DFT results

Hf3BeB4C [P-6m2, no. 187]
functional: r²SCAN
lowest principal value of ρe-ph at 300 K from the r2SCAN functional: 6.30 uOhm cm
resistivity anisotropy ρ_max/ρ_min (r2SCAN): 1.24
electron-phonon resistivity at 77 K in the Ziman approximation: 0.57 uOhm cm
phonon-limited temperature coefficient of resistivity α (r2SCAN, 300 K): 0.486 % per K
Drude relaxation time at 300 K (r2SCAN): 38.4 fs
ħω_p (r²SCAN): 4.35 eV

CaY3CO3 [Pm-3m]
functional: r²SCAN
calculated E_gap: 0.0 eV